Relaxed structures from a DFT study of the aqueous oxidation of the Si-Si bond of Si(OH)2-Si on an edge of a ten-atom cage cut from silicon and capped with H, as on a (100) face (a cluster model of silicon) by H2O2 with NH3; 3 further explicit waters, its parts already together, multistep oxidation

They can include metastable forms and fragments. Learned potentials proposed many of the starting structures.

The reactants' complex (27 H, 1 N, 7 O and 10 Si atoms, singlet), relaxed in B3LYP-D4 in a continuum of water:
45
pbc="F F F"
O -0.048 -2.379 1.239
Si -0.361 -0.757 0.873
O -1.918 -0.39 1.009
Si 0.482 -0.615 -1.331
Si 2.679 -1.441 -1.331
Si 4.017 -0.161 0.115
Si 4.023 2.075 -0.601
Si 1.83 2.911 -0.628
Si 0.565 1.599 -2.104
Si 0.908 2.794 1.528
Si 0.959 0.581 2.306
Si 3.164 -0.216 2.301
O -3.354 -2.449 -1.051
O -3.716 -2.112 0.305
N -3.359 0.034 -2.375
O -2.937 0.272 3.407
O -1.285 -4.073 -0.541
O -2.976 1.708 -0.18
H -0.183 -2.669 2.156
H -3.216 0.759 -1.625
H -0.35 -1.424 -2.272
H 2.691 -2.865 -0.892
H 3.267 -1.391 -2.7
H 5.413 -0.689 0.105
H 4.611 2.175 -1.966
H 4.87 2.891 0.316
H 1.841 4.329 -1.096
H -0.806 2.165 -2.239
H 1.196 1.637 -3.454
H 1.668 3.697 2.439
H -0.5 3.281 1.489
H 0.417 0.544 3.699
H 3.191 -1.613 2.821
H 4.041 0.605 3.184
H -2.576 -3.068 -0.933
H -3.01 -1.424 0.57
H -3.296 -0.918 -1.944
H -4.28 0.155 -2.808
H -2.638 0.134 -3.097
H -2.206 0.652 3.915
H -2.533 0.027 2.529
H -0.685 -4.189 -1.293
H -0.775 -3.54 0.115
H -2.299 2.394 -0.278
H -2.525 0.962 0.319

The products' complex (27 H, 1 N, 7 O and 10 Si atoms, singlet), relaxed in B3LYP-D4 in a continuum of water:
45
pbc="F F F"
O -1.832 -2.332 -0.022
Si -0.953 -0.975 -0.361
O -1.368 0.19 0.737
Si 1.302 -1.54 -0.04
Si 1.702 -2.648 1.987
Si 1.418 -1.228 3.832
Si 2.937 0.551 3.628
Si 2.461 1.786 1.689
Si 2.617 0.399 -0.201
Si 0.32 2.717 1.926
Si -1.294 1.024 2.152
Si -0.768 -0.382 3.964
O 0.4 -0.958 -3.877
O -4.353 -2.357 -1.071
N -0.652 2.18 -2.304
O -3.539 -0.623 -3.006
O -1.193 -0.398 -1.836
O 1.221 1.593 -4.371
H -2.768 -2.366 -0.352
H 0.033 2.151 -3.09
H 1.728 -2.451 -1.146
H 3.098 -3.171 2.021
H 0.788 -3.819 2.106
H 1.716 -1.99 5.081
H 2.851 1.439 4.821
H 4.325 0.013 3.563
H 3.458 2.889 1.552
H 4.051 0.03 -0.371
H 2.214 1.172 -1.41
H -0.003 3.553 0.732
H 0.3 3.602 3.125
H -2.632 1.634 2.394
H -1.745 -1.505 4.05
H -0.89 0.423 5.213
H 1.102 -1.548 -3.565
H -4.171 -1.727 -1.817
H -1.485 2.704 -2.588
H -0.911 1.167 -2.061
H -0.229 2.643 -1.495
H -3.392 -1.059 -3.859
H -2.625 -0.531 -2.593
H -0.189 -0.803 -3.079
H -5.003 -1.907 -0.512
H 0.969 1.822 -5.278
H 0.982 0.634 -4.268

An intermediate (27 H, 1 N, 7 O and 10 Si atoms, singlet), relaxed in B3LYP-D4 in a continuum of water:
45
pbc="F F F"
O -0.64 1.098 -2.504
Si -0.651 0.481 -0.909
O -1.105 2.071 -0.283
Si -2.605 -0.693 -0.287
Si -2.055 -2.928 0.166
Si -0.456 -3.056 1.879
Si -1.36 -2.064 3.806
Si -1.833 0.196 3.375
Si -3.454 0.267 1.677
Si 0.17 1.267 2.771
Si 1.016 0.32 0.797
Si 1.519 -1.904 1.343
O 0.242 -1.059 -1.503
O -0.262 -1.609 -2.77
N 2.862 -0.965 -2.373
O 1.283 3.081 -2.801
O 0.79 4.007 -0.229
O 3.606 1.713 -2.604
H -0.52 0.401 -3.169
H -1.818 2.498 -0.784
H -3.685 -0.667 -1.323
H -3.246 -3.732 0.568
H -1.511 -3.58 -1.065
H -0.145 -4.489 2.167
H -2.606 -2.776 4.213
H -0.394 -2.181 4.935
H -2.379 0.82 4.617
H -4.661 -0.46 2.17
H -3.871 1.677 1.431
H -0.06 2.731 2.639
H 1.13 1.082 3.9
H 2.286 1.018 0.428
H 2.405 -1.969 2.544
H 2.242 -2.606 0.246
H 3.168 0.035 -2.484
H -0.736 -2.407 -2.472
H 3.484 -1.446 -1.715
H 2.91 -1.441 -3.28
H 1.874 -0.998 -2.011
H 0.585 2.384 -2.777
H 1.175 3.537 -1.934
H 0.346 4.861 -0.121
H 0.066 3.329 -0.175
H 2.768 2.243 -2.702
H 4.127 1.912 -3.397
